With DFT-PBEsol, we obtain for tetragonal In₅Bi₃ [I4/mcm] (r2SCAN structure) (remark: without dispersion, so weakly bound layers or chains may lie too far apart) a mean Fermi velocity of 6.21 ×10⁵ m/s. Calculations on an O atom (bonded to 4 Ga at 1.90 to 2.17 Å) in amorphous Ga-Zn oxide (Ga:Zn = 5:1) (defect-free, quenched sample 1) with HSE06 on r2SCAN geometries (remark: such values missed their lab check; a learned potential made the glass) yield a quadrupole coupling C_Q of ¹⁷O of 2.76 MHz. With DFT-r2SCAN, we obtain for orthorhombic CaPdIn₄ [Cmcm] (r2SCAN structure, axes a < c < b) a ballistic conductance per area (across the (111) plane) of 0.498 ×10¹⁵ S/m². With r2SCAN + Boltzmann transport with a constant relaxation time, we obtain for hexagonal Ni₂SbTe₂ [P6₃/mmc] (r2SCAN structure) (remark: this method missed its lab check on Hall coefficients for a constant mean free path; without dispersion, so weakly bound layers or chains may lie too far apart; a component's sign depends on the scattering that is assumed; so anisotropic that a polycrystal's value can lie far from the mean) an ordinary weak-field Hall coefficient at 295 K (negative if electron-like) (field along a) of 4.48 ×10⁻¹⁰ m³/C, an ordinary weak-field Hall coefficient at 295 K (negative if electron-like) (field along c) of 7.09 ×10⁻¹⁰ m³/C and an ordinary weak-field Hall coefficient at 295 K (negative if electron-like) (averaged over directions) of 5.35 ×10⁻¹⁰ m³/C. Calculations on the reaction W(C₆H₆)₂(g) + 2/3 Si₃H₈(g) → WSi₂(s) + 2 C₆H₆(g) + 8/3 H₂(g) with optB88-vdW//rev-vdW-DF2 (remark: this method missed its lab check, putting depositions too far uphill) yield an electronic reaction energy of -3.69 eV, a reaction free energy with each gas at 1 bar (200 °C) of -5.36 eV, a reaction free energy with each gas at 1 bar (300 °C) of -5.69 eV and a reaction free energy with each gas at 1 bar (400 °C) of -6.02 eV. With r2SCAN+rVV10//rev-vdW-DF2, we obtain for the reaction Ru(CH2CHCHCH2)(PhEt)(g) + 32 O3(g) → Ru(s) + 12 CO2(g) + 32 O2(g) + 8 H2O(g) (PhEt: ethylbenzene) (remark: this method missed its lab check, putting depositions too far uphill) an electronic reaction energy of -123.96 eV, a reaction free energy with each gas at 1 bar (200 °C) of -136.56 eV, a reaction free energy with each gas at 1 bar (300 °C) of -139.31 eV and a reaction free energy with each gas at 1 bar (400 °C) of -141.98 eV. Calculations on interstitial Cu in monoclinic HfO2 [P21/c] (charge 0, spin 1/2, about C1 symmetry, nucleus: Cu with 4 O at 1.95 to 2.37 Å and 4 Hf at 2.57 to 2.74 Å, part of the defect and with the most spin) with r2SCAN on HSE06 geometries (remark: this charge is never the stable one) yield a net spin on the atom (in its Voronoi cell) of 0.266 electrons. With r2SCAN-D4//PBE0-D3(BJ), we obtain for the gas-phase reaction Mo(NEt2)4 → MoH(NEt2)3 + EtN=CHMe (remark: not checked against measurements; the saddle lies below the separated products; the products need a change of spin) an activation enthalpy at 298 K (one step) of 83.1 kJ/mol. With HSE06 on r2SCAN geometries, we obtain for a Ga atom (bonded to 4 O; 3.98 Å from the defect) at interstitial H (charge -1; as H on metal; nearest metals In at 1.8 Å, Zn at 2.0 Å, Zn at 2.4 Å, Zn at 2.5 Å and In at 3.2 Å) in a-InGaZnO₄ at a low density of 5.24 g/cm³ (remark: such values missed their lab check; a learned potential made the glass; usually not the lowest form at this charge) a quadrupole coupling C_Q of ⁷¹Ga of -22.5 MHz. Calculations on the point defect In_Cd in zincblende CdS [F4̄3m] with r2SCAN with HSE06 band edges (remark: a further charge may be stable; this method missed its lab check) yield a highest stable charge of 1 e and a lowest stable charge of 0.00 e. Calculations on the point defect Tiᵢ in β-Si₃N₄ (charge +2, spin 1, about S6 symmetry, nucleus: N with 3 Si at 1.77 to 1.78 Å and 1 Ti at 2.39 Å, 2.39 Å from the atom with the most spin, mean of 6 alike) with DD-PBE0 on HSE06 geometries yield an isotropic ¹⁴N hyperfine coupling a of -0.67 MHz, an axial ¹⁴N hyperfine coupling b (A∥ = a + 2b) of -0.15 MHz, a quadrupole coupling eQVzz/h of ¹⁴N of -1.43 MHz and a net spin on the atom (in its Voronoi cell) of 0.011 electrons. Calculations on one CO2 molecule in organosilicate glass (SiCOH) with CH2 as a quarter of its bridges (modelled as Si32C16O48H32) (at one cell's lowest site, centred 2.9 Å from the nearest atom of the undisturbed glass, closest contact O to H 2.66 Å, at rest) with r2SCAN+rVV10 (remark: the glass is a bond-switching model) yield a harmonic wavenumber of the guest with the glass held still (7th highest mode) of 50 cm-1 and a harmonic wavenumber of the guest with the glass held still (8th highest mode) of 50 cm-1. With r2SCAN+rVV10, we obtain for a shorted capacitor of wurtzite GaN (0001) between W-ended WN(0001) electrodes (8 cation planes thick, NiAs-type WN strained to fit the film, single domain) (remark: not checked against measurements; an interface reacted) an out-of-plane strain in the film's middle (relative to the bulk at the same in-plane lattice) of 0.0 %. With HSE06 on r2SCAN geometries, we obtain for a Ga atom (bonded to 4 O; 3.65 Å from the defect) at an O vacancy holding one H (charge +1; as H on metal; the missing O was bonded to 1 In and 2 Ga; nearest metals Ga at 1.7 Å, Ga at 1.9 Å, In at 2.2 Å, Ga at 3.4 Å and In at 3.4 Å) in amorphous InGaZnO_x (In/Ga/Zn molar ratio 1/4/1) (remark: such values missed their lab check; a learned potential made the glass) a quadrupole coupling C_Q of ⁷¹Ga of 13.6 MHz. Calculations on an O atom (bonded to 3 In; 3.31 Å from the defect) at an O vacancy holding one H (charge -1; as H on metal; the missing O was bonded to 3 In; nearest metals In at 2.1 Å, In at 2.1 Å, In at 3.1 Å, In at 3.6 Å and Ga at 3.7 Å) in amorphous InGaZnO_x (In/Ga/Zn molar ratio 10/1/1) with DFT-r2SCAN (remark: such values missed their lab check; a learned potential made the glass; it may ionize in a larger cell; metals trap two of the electrons, and in HSE06 such forms are almost never as stable as charge +1; includes a lasting rearrangement of the glass) yield a quadrupole coupling C_Q of ¹⁷O of 4.30 MHz and a field-gradient asymmetry η of 0.20. With rev-vdW-DF2, we obtain for CH3C(O)2CHC(CH3)O adsorbed on Cu(111) a net Bader charge on the adsorbate of -1.66 e, a work function change on adsorption (one adsorbate per 0.9 nm²) of -0.47 eV and a highest harmonic wavenumber of the adsorbate of 3092 cm-1. With scalar-relativistic r2SCAN, we obtain for a pair of neutral H and Sb atoms in vacuum (lowest electronic state found, spin-unrestricted) a net number of unpaired spins (0.25 Å apart) of 2, a net number of unpaired spins (0.3 Å apart) of 2, a net number of unpaired spins (0.35 Å apart) of 2, a net number of unpaired spins (0.4 Å apart) of 2, a net number of unpaired spins (0.45 Å apart) of 2 and a net number of unpaired spins (0.5 Å apart) of 2. With rev-vdW-DF2, we obtain for the band of the antisymmetric Sn-H stretch of SnH3 bonded to Si (one mode per cell) at the reacting site after the step SnH4(g) → SnH3* + H* (at the two atoms of one dimer (bare Si and bare Si)) on bare Si(001) slab with the (2×1) reconstruction (2.4 nm² cell) (remark: the product may have lower forms) a harmonic wavenumber of 1847 cm-1. Calculations on MoOCl* → MoCl* + O* on the Si-terminated (101̄1) surface of hexagonal MoSi₂ with optB88-vdW//rev-vdW-DF2 (remark: this method puts whole depositions too far uphill) yield a reaction energy (each species adsorbed separately) of 0.04 eV. Calculations on a single Co adatom on 1 ML pseudomorphic Ti/Ta(110) with transition-state theory on RPBE with PBEsol's prefactor (remark: not checked against measurements; functionals disagree on its spin; the added element's arrangement is assumed) yield a rate per path of hopping in the easiest direction (25 °C) of 4.4e+06 s⁻¹, a rate per path of hopping in the easiest direction (100 °C) of 5.9e+07 s⁻¹, a rate per path of hopping in the easiest direction (250 °C) of 1.1e+09 s⁻¹ and a rate per path of hopping in the easiest direction (400 °C) of 5.8e+09 s⁻¹. Calculations on NiCp2 adsorbed on Ni/Si-terminated NiSi(111) precovered with 2.6 H per nm² (1.54 nm² cell) with RPBE//rev-vdW-DF2 (remark: the same calculation in rev-vdW-DF2 missed its lab check on clean surfaces) yield an adsorption energy (negative if bound) of -0.24 eV and a change in adsorption energy from the clean surface (positive if weaker) of 0.43 eV. Calculations on monoclinic (P21/c) HfO2 with Sc on 6.25% of the cation sites and compensating vacancies on 1.56% of the O sites (clamped to the polar phase's (001) plane at +2% biaxial strain, in its own lowest orientation, one quasi-random Hf30Sc2O63 cell) with DFT (LDA) (remark: not checked against measurements) yield a mean static permittivity (at fixed strain) of 17.1, a static permittivity normal to the film (at fixed strain, with its long axis in the film's plane and its twofold axis in the film's plane) of 19.4, a mean optical permittivity of 4.93, a lowest principal static permittivity (at fixed strain) of 14.6, a middle principal static permittivity (at fixed strain) of 17.4 and a highest principal static permittivity (at fixed strain) of 19.4. Calculations on an adlayer of CH3O on Rh(211) (1.07 nm² cell) with rev-vdW-DF2 (remark: the surface itself rearranges; may be far too high, as forms that rebuild the surface were set aside) yield a mean formation energy per adsorbate (14.1 per nm², against CH4(g), H2O(g) and H2(g)) of 1.80 eV. Calculations on a pair of neutral V and Sr atoms in vacuum (lowest electronic state found, spin-unrestricted) with scalar-relativistic r2SCAN yield an expectation value of S² (0.25 Å apart) of 0.76, an expectation value of S² (0.3 Å apart) of 0.75, an expectation value of S² (0.35 Å apart) of 3.76, an expectation value of S² (0.4 Å apart) of 3.76, an expectation value of S² (0.45 Å apart) of 3.76 and an expectation value of S² (0.5 Å apart) of 3.76.